Calculated properties

## missing N atom near the SiO₂-on-Si₃N₄ interface, within a-Si₃N₄, 0.3 Å beyond interface 2, first shell of 3 Si
HISS results
remark: one site in one model; a metastable level in HSE06; the same calculation in HSE06 missed its lab check
trap energy E_T − E_V for the +1/0 transition, with respect to the a-Si₃N₄ valence band: 3.88 eV
trap energy E_T − E_V for the 0/-1 transition, with respect to the a-Si₃N₄ valence band: 2.53 eV